| compound | space group | system | functional | formation energy [eV] |
|---|---|---|---|---|
| Fe2PtAl3 | P4/mmm | neutral Fe vacancy, 24-atom cell, from the pure elements | PBEsol | 0.98 |